Computed values

With LC-ωPBE-D3(BJ)/SMD//B3LYP-D4, we obtain for the Ge(GeH3)(OH)2-GeH3 + HF reaction in water (Ge-Ge cleavage, Ge cluster model) (6 further explicit waters, etchant at 1 mol/L, an alternative to the lowest path found, direct path with no adduct) (remark: this method missed its lab check; ωB97M-V's barriers for Ge and SiGe are far above those from measured etch rates) an activation free energy at 25 °C (largest rise from the reactants or any earlier minimum) of 150.2 kJ mol⁻¹.